Computed values

crystal  system  method  remark  result
gaseous Fe(CO)2(NO)2  name: dicarbonyldinitrosyliron  B2GP-PLYP-D3(BJ)//ωB97X-D3(BJ)  not checked against measurements  adiabatic ionization potential 7.42 eV; EA_v 0.76 eV; EA_ad 1.94 eV
gaseous AlMe2  name: dimethylaluminium  r²SCAN-D4//ωB97X-D3(BJ)  -  adiabatic ionization potential 6.26 eV
gaseous GaH(NH2)2  name: diamidohydridogallium  ωB97M-V//ωB97X-D3(BJ)  not checked against measurements  adiabatic ionization potential 8.92 eV
gaseous B(CH2SiMe3)Cl  name: chloro(trimethylsilylmethyl)boron  ωB97M-V//ωB97X-D3(BJ)  not checked against measurements  adiabatic ionization potential 5.91 eV
gaseous Zn(StBu)  name: (tert-butanethiolato)zinc  ωB97M-V//ωB97X-D3(BJ)  not checked against measurements  adiabatic ionization potential 7.49 eV
gaseous CH3OCF2CFCF3  -  ωB97M-V//ωB97X-D3(BJ)  not checked against measurements  adiabatic IP (cation undergoes rearrangement) 7.54 eV
gaseous GeS2  name: germanium disulfide  PBE0-D3(BJ)//ωB97X-D3(BJ)  not checked against measurements  adiabatic ionization potential 9.90 eV; EA_v 0.68 eV; EA_ad 2.04 eV; anion VDE 2.91 eV
gaseous TiCl3(NEt2)  name: trichloro(diethylamido)titanium  PBE0-D3(BJ)//ωB97X-D3(BJ)  not checked against measurements; the ion is at best metastable  adiabatic ionization potential 8.41 eV